Calculated properties

* Ca5Si3/Si (100) Schottky junction, with segregated Ga: r²SCAN with HSE06 band edges (remark: this method failed its lab check) n-SBH 0.91 eV, p-SBH 0.21 eV